Simulation summary

formula & system & method & remark & result \\
\hline
Si(111)-F surface & reaction H2(g) + F* → H* + HF(g) (exchange with a surface group; the two bonds swap partners) at a surface Si atom, cell cross-section 1.15 nm² parallel to the surface & r²SCAN+rVV10 & not checked against measurements & adsorption energy before reaction (negative if bound) -0.03 eV; reaction energy (from the separated reactants to the separated products) 0.93 eV; reaction energy (from the separated reactants to the adsorbed products, before desorption) 0.71 eV; desorption energy of the gaseous product 0.22 eV \\
H/Si(001)-(2×1) & reaction SiH4(g) + H* → SiH3* + H2(g) (exchange with a surface group; the two bonds swap partners) at a surface Ge atom next to Ge, cell cross-section 2.36 nm² parallel to the surface & ωB97M-V//r²SCAN+rVV10 with a CCSD(T) cluster correction & not checked against measurements & adsorption energy before reaction (negative if bound) -0.26 eV; reaction energy (from the separated reactants to the separated products) -0.28 eV; reaction energy (from the separated reactants to the adsorbed products, before desorption) -0.31 eV; desorption energy of the gaseous product 0.03 eV \\
α-cristobalite SiO$_{2}$(101) with a single-silanol density of 4.9 nm⁻² & reaction O-InMe2* + H → O-InMe(CH2)* + H2 (hydrogen abstraction by a radical; following O-H* + InMe3 → O-InMe2* + CH4; the grafted In is bonded to one O and one OH of the surface), calculated in a cell of 1.63 square nanometers & r²SCAN+rVV10 & not checked against measurements; no other adsorption site was searched & adsorption energy before reaction (negative if bound) -0.02 eV \\
chlorinated m-HfO$_{2}$(-111), terminal Cl 2.3 nm⁻², bridging Cl 6.9 nm⁻² & etch step *HfCl2 + HCl(g) → *HfCl2-Cl + H (on 1 O) (HCl splitting its H-Cl bond), at a site where one Hf atom starts bonded to O at 1.98, O at 2.03, O at 2.06, O at 2.17, O at 2.31, Cl at 2.42, Cl at 2.73 Å, 1.31 nm² cell & r²SCAN+rVV10 & not checked against measurements; includes the strain of a crowded layer & adsorption energy before reaction (negative if bound) -0.28 eV; reaction energy (from the separated reactants to the product) 1.75 eV \\
bare amorphous InGaZnO4 & etch step HF(g) → F (on 1 Zn) + H (on 1 O) (HF splitting its H-F bond, starting over Zn and O), 1.16 nm² cell & HSE06-D3(BJ)//r²SCAN+rVV10 & not checked against measurements; one patch of a glass that a learned potential made & adsorption energy before reaction (negative if bound) -0.53 eV; reaction energy (from the separated reactants to the product) -1.61 eV; energy of the same dissociation (from the separated reactants to its lowest product found, which may be bonded otherwise than in the equation) -1.70 eV \\
hydrogen-covered silicon (001)-2×1 surface with a single subsurface phosphorus atom immediately under the reacting site & reaction SiCl2(g) + H* → SiHCl2* (insertion in a surface bond) at a surface Si atom, cell cross-section 2.36 nm² parallel to the surface & HSE06-D3(BJ)//r²SCAN+rVV10 & not checked against measurements; its electronic state is in doubt & adsorption energy before reaction (negative if bound) -0.92 eV \\
Ge(111), with one H on each top Ge atom & etch step (*Ge)SiHF2 + H2O(g) → *GeH + SiHF2(OH)(g) (H2O breaking the last Si-Ge back bond), 1.25 nm² cell & rev-vdW-DF2//r²SCAN+rVV10 & not checked against measurements & adsorption energy before reaction (negative if bound) -0.23 eV; reaction energy (from the separated reactants to the separated products) -0.76 eV; reaction energy (from the separated reactants to the adsorbed products, before desorption) -0.93 eV; desorption energy of the gaseous product 0.17 eV \\
adsorbate-free Si(001)-(2×1) with one As atom immediately below the reaction site & reaction GeH4(g) → GeH3* + H* (dissociative adsorption) at the two atoms of one dimer (bare Si and bare Si), cell cross-section 2.36 nm² parallel to the surface & rev-vdW-DF2//r²SCAN+rVV10 & not checked against measurements & adsorption energy before reaction (negative if bound) -0.40 eV; reaction energy (from the separated reactants to the product) -2.00 eV \\